Formula & System & Method & Remark & Stacking energy referenced to AbA BcA [meV per unit cell] & vdW gap d_vdW (atomic plane to atomic plane) [Å] \\
\hline
parallel bilayer of ZrS2 on H-MoTe2 in AbA CaB stacking & atomic planes listed from the bottom, A/B/C for anions, layers strained to share one in-plane unit cell & rev-vdW-DF2 & not checked against measurements; rough, as the gap is nearly or fully closed; sensitive to the choice of valence shells & 35.67 & 3.275 \\
a parallel bilayer of MgCl2 on H-MoTe2 in AbA CaB stacking & sites lettered from the bottom, anions in capitals, strained to a common lattice & rev-vdW-DF2 & not checked against measurements; sensitive to the choice of valence shells & 8.05 & 3.460 \\